Computed values

monoclinic SnZnY2 (P2_1/m, no. 11), (010) face, 8.4 Å film / HSE06 / electronic density of states near the Fermi level (within about 0.2 eV): 0.695 states/eV per atom
AlN (aluminium nitride), niobium on the aluminum site (Nb_Al), 1 in 24 / r2SCAN+D3(BJ)-ATM / energy of substitution: 4.07 eV
MgZrCu4 (F-43m) / HSE06 / electronic density of states near the Fermi level (within about 0.4 eV): 0.362 states/eV per atom
cubic Cu4PtTa (F-43m, no. 216) / PBEsol / electronic density of states near the Fermi level (within about 0.4 eV): 0.440 states/eV per atom
orthorhombic NiCuFe2Nb6 (Fmm2, no. 42) / SevenNet-l3i5 (machine-learned potential) / heat of formation: 0.04 eV atom⁻¹
LaCu2Ga3 (P6/mmm), neutral Cu vacancy, 36-atom cell, from the pure elements / PET-MAD-S 1.6 (machine-learned potential) / formation enthalpy: 0.24 eV
Au2Ni4Si7, (001)-oriented film, about 8 Å thick, with Pd for the outermost Ni / HSE06 / electronic density of states near the Fermi level (within about 0.2 eV): 0.291 states/eV per atom
monoclinic RhCoTe2Br2 (Pm, no. 6) / HSE06 / calculated E_g: 1.42 eV